- Si0.5Ge0.5(100)-(2×1), with one H on each dimer atom, etch step (*Ge)(*GeH)(*Si)SiH + F2(g) → (*GeH)(*Si)SiHF + *GeF (F2 breaking the Si-Ge back bond), at the Si that starts bonded to H at 1.49, Si at 2.36, Ge at 2.40 and Ge at 2.45 Å, whose 2.40 Å bond breaks, 1.22 nm² cell: r2SCAN+rVV10 (remark: its k-points omit Γ, so the gap may be too wide; one random arrangement of the alloy) highest occupied level of the slab (before the step, relative to vacuum) -5.06 eV, lowest unoccupied level of the slab (before the step, relative to vacuum) -3.38 eV, highest occupied level of the slab (after the step, with any gaseous product gone, relative to vacuum) -5.38 eV, lowest unoccupied level of the slab (after the step, with any gaseous product gone, relative to vacuum) -3.58 eV